DFT results

We ran LDA on Nb incorporated on the W sublattice in SrWO₄ (space group #15) (1 in 4) and found that its net μ_spin per cell is 1 μB and its maximum atom-resolved spin moment is 0.145 μB. We ran PET-OMat-S+D3(BJ) (machine-learned potential) on the (10-10) surface of 4H-SiC (space group P63mc) (10.7 Å film, hydrogen-capped) and found that its surface energy referenced to the bulk and molecular H₂ is 0.159 J m⁻². When Ge incorporated on the Sn sublattice (next to 7 La and 2 Sn) in La₃Sn₄ (space group #11) (1 in 16) is calculated with PBE, the length of lattice vector a is 4.578 Å, the b-axis lattice constant is 15.90 Å, the c is 6.399 Å, the average distance from the dopant site to its 9 nearest neighbors is 3.264 Å and the relative change in volume per atom is -1.202 %. We ran PBE on ZrTaNb₂N₄ (space group #156) and found that its calculated energy band gap is 0.00 eV. In experiments on GaSe (phase not stated), the formation enthalpy is -161.2 kJ/mol. We ran PBE+D3(BJ) on delta-GaSe and found that its formation energy is -0.56 eV per atom. We ran PBEsol on a neutral vacant Ge site (next to 1 S and 2 Se) in a sheet of Ge₂SSe (32-atom cell) (remark: doubtful) and found that its work function Φ is 4.90 eV. We ran r2SCAN on Sr₄PdPb(100) (space group #31) (10.7 Å film) and found that its DOS within ~0.2 eV of E_F is 0.596 states/eV per atom. When the (101) surface of ThCr2Si2-type LaCo2P2 (space group I4/mmm) (10.6 Å film) is calculated with PBEsol, the γ_surf is 1.52 J m⁻². We ran PW91 on zinc-blende SnGe(110) (4.4 Å film, hydrogen-capped) and found that its calculated energy band gap is 1.40 eV. We ran PBEsol on SnPt3S3Se3Te2 (space group Pm) and found that its formation energy is -0.35 eV per atom. When a sheet of HfZrS₄ (space group #11) (2 layers) is calculated with PBE+D3(BJ), the cleaving energy is 0.43 J m⁻². We ran SCAN on a neutral Li-on-Y antisite in monoclinic LiYO2 (space group P21/c) (32-atom cell, from the pure elements) (remark: doubtful: it includes the strain energy of another functional's geometry) and found that its formation energy is 9.42 eV. When InGaAlN₃ (space group #8) is calculated with PBEsol, the G_H is 88.19 GPa, the Young's modulus (Voigt–Reuss–Hill average) is 226.2 GPa, the Hill-averaged Poisson ratio is 0.282, the Vickers hardness H_V from an empirical formula is 13.32 GPa and the longitudinal sound speed in the polycrystalline material is 7.124 km/s. When HfO₂(100) (space group #137) (10.8 Å film) is calculated with PBE, the ionisation energy is 5.86 eV. When SnSi₄C₅ (space group #8) is calculated with r2SCAN, the calculated energy band gap is 1.35 eV. We ran PBEsol on MgCd₃SSe₃(112̄0) (space group #160) (10.6 Å film) and found that its conduction band minimum below the vacuum level is 4.28 eV. When the (001) surface of Hf3C2N (space group Immm) (4.8 Å film) is calculated with PBEsol, the γ_surf is 4.32 J m⁻². When Si incorporated on the N sublattice in InN (1 in 18) is calculated with PBE (remark: doubtful: the moment doesn't fit the electron count, so bands are partly filled on this k-mesh), the calculated highest occupied to lowest unoccupied eigenvalue gap is 0.000 eV. We ran PBEsol on As incorporated on the S sublattice (4-fold site) in AgTaS₃ (space group #63) (1 in 18) and found that its ΔE_sub is 1.65 eV. We ran r2SCAN+rVV10 on TaVN2 (space group Imm2) (remark: doubtful) and found that its DOS within ~0.2 eV of E_F is 0.066 states/eV per atom. When a sheet of Mg₃Br₄Cl₂ is calculated with HSE06 (remark: doubtful: it includes the strain energy of another functional's geometry), the mixing enthalpy ΔH_mix with respect to MgCl₂ and MgBr₂ in the same 2D structure is 2.577 meV per atom. We ran PBEsol on RuCuAl4 (space group R-3m) and found that its calculated energy band gap is 0.00 eV. We ran PBE on Ba₄Zn₂Bi₃Sb (space group #8) and found that its formation energy is -0.78 eV per atom. When a neutral P vacancy (site 4 of 6) in InGa3Al2P6 (space group P3m1) (36-atom cell) is calculated with HSE06, the calculated highest occupied to lowest unoccupied eigenvalue gap is 0.000 eV, the net μ_spin per cell is 1 μB and the maximum atom-resolved spin moment is 0.125 μB. We ran RPBE on the (0001) surface of CoIr2 (space group P-3m1) (19.1 Å film) and found that its DOS within ~0.2 eV of E_F is 1.250 states/eV per atom, its near-E_F spin polarization is -13.35 % and its maximum atom-resolved spin moment is 1.609 μB. When a sheet of CrCl₃ is calculated with WC, the maximum atom-resolved spin moment is 2.675 μB. We ran MACE-MPA-0 (machine-learned potential) on a neutral vacant Ga site in Al₂GaP₂As (space group #156) (24-atom cell, from the pure elements) and found that its formation energy is 2.88 eV. When a neutral vacant Te site (next to 1 Cd and 3 Zn) in MgCdZnTe₃ (space group #156) (24-atom cell, from the pure elements) is calculated with MACE-MPA-0 (machine-learned potential), the formation energy is 2.62 eV. We ran LDA on Zr₂TaC₃ (space group #164) (remark: doubtful: it includes the strain energy of another functional's geometry) and found that its formation energy is -0.86 eV per atom. We ran PBE on L10 FeNi (space group #123) (remark: doubtful: it includes the strain energy of another functional's geometry) and found that its mixing energy relative to Ni and Fe in the Fm3̄m structure is -194.1 meV per atom. When the (010) surface of GaAlSe3 (space group Cm) (5.7 Å film) is calculated with HSE06@PBE, the calculated energy band gap is 1.84 eV. When In₃AlGa₂Zn₃O₁₂ (space group #8) is calculated with LAK (remark: doubtful: it includes the strain energy of another functional's geometry), the formation energy is -2.16 eV per atom.